Q: What does PET-OMAD-S (machine-learned potential) give for TiIrRhCu (F-43m)?
A: The bulk modulus K is 223 GPa.